First-principles data

At the HSE06 hybrid DFT level, Li3GdI3Br3 (R3) shows a computed energy gap of 3.90 eV.

According to HSE06 hybrid DFT, RbLiPbF6 (P-31c) has a computed energy gap of 5.71 eV.

According to evGW0, CdTeI (C2/m) has a computed energy gap of 2.29 eV.

According to HSEsol, Ag18MnN6Se5O18 (P1) has a computed energy gap of 0.73 eV.

According to HSE06 hybrid DFT, BaMgO2 (Cmcm) has a computed energy gap of 4.68 eV.

According to DD-RSH-CAM with spin-orbit coupling, wolframite indium niobate has a computed energy gap of 5.87 eV.

At the HSE06 hybrid DFT level, BaAg2Te2 (Pnma) shows a computed energy gap of 1.46 eV.

According to HSE06 hybrid DFT, Cs2AuBr5 (P4/mmm) has a computed energy gap of 0.00 eV.